Simulation summary

We ran r2SCAN on Cs2PdH6 [Fm-3m] (at 3 GPa) and found that its volume is 17.3 A^3/atom. We ran PBEsol on AuCsMgTe$_{2}$ [Cmme] (remark: without LO-TO splitting) and found that its ω$_{max}$(Γ) is 282 cm-1. We ran EAM (force field) on Cu$_{3}$Pt$_{2}$ [C2/m] (remark: without LO-TO splitting) and found that its ω$_{max}$(Γ) is 240 cm-1. When Rb3Na3As2 [R-3m] is calculated with LDA, the E$_{f}$ is -0.33 eV per atom. When CaPtSe$_{6}$ [P-1] is calculated with r2SCAN, the VRH shear modulus G is 9.07 GPa, the Hill Young's modulus E$_{H}$ is 22.75 GPa, the Voigt-Reuss-Hill Poisson ratio ν$_{VRH}$ is 0.255, the longitudinal wave velocity of the polycrystalline aggregate is 2.367 km/s and the transverse wave speed c$_{T}$ in a polycrystalline solid is 1.358 km/s. We ran PET-OMAD-S (machine-learned potential) on ordered Ga$_{0.25}$Al$_{0.75}$Sb$_{0.25}$As$_{0.75}$ [R3m] (-3.6% uniaxial strain along [1-100], other dimensions held) and found that its strain energy per atom is 11.13 meV per atom and its uniaxial stress (tension positive) is -4.179 GPa. We ran PBEsol on ordered Ta$_{0.5}$Nb$_{0.5}$P [Pmm2] (+0.75% biaxial strain in the (010) plane) and found that its volume is 15.6 A^3/atom. When cubic perovskite CaO$_{3}$Sn is calculated with HSE06+BSE, the n(589 nm) with excitonic effects is 1.975.